Computed values

| Crystal | Space group | Theory | V/N [Å³ per atom] |
|---|---|---|---|
| K2Pb2Te3 | C2/c | r2SCAN+rVV10 | 38.7 |